Simulation summary

Task: estimate the DFT-HSE06 result for O₈TaTh₂Y [P2/c, monoclinic].
Answer: calculated least direct gap 5.36 eV, calculated band gap with spin-orbit coupling 4.99 eV, density 8.74 g/cm³ and energy above competing phases 54 meV/atom

Q: What does DFT-r2SCAN give for CsGaO₂ [Ima2, orthorhombic]?
A: The calculated least direct gap is 3.89 eV.